DFT results

UFeGa in P6̄2m, +1.6% uniaxial strain along [0001] by r²SCAN (remark: doubtful) -> net spin moment 0.2 μB per atom